{"formula": "gaseous SH(OMe)", "case": "name: hydrido(methoxo)sulfur", "xc": "ωB97M-V//ωB97X-D3(BJ)", "S 3p character of the added electron's orbital in the geometry-optimised anion [%]": 85, "O 2p character of the added electron's orbital in the geometry-optimised anion [%]": 10, "√⟨r²⟩ of the excess-electron orbital at the anion's equilibrium structure [angstrom]": 1.6}
{"formula": "gaseous RuS3", "case": "name: ruthenium trisulfide", "xc": "ωB97M-V//ωB97X-D3(BJ)", "S 3p character of the added electron's orbital in the geometry-optimised anion [%]": 61, "Ru 4d character of the added electron's orbital in the geometry-optimised anion [%]": 38, "√⟨r²⟩ of the excess-electron orbital at the anion's equilibrium structure [angstrom]": 1.9}